Calculated properties

| Crystal | Space group | Theory | Bulk modulus B [GPa] |
|---|---|---|---|
| Ga2Al5P4Bi3 | R3m | PET-OMAD-S (machine-learned potential) | 59 |
| CoPt₅ | #38 | EAM (force field) | 256 |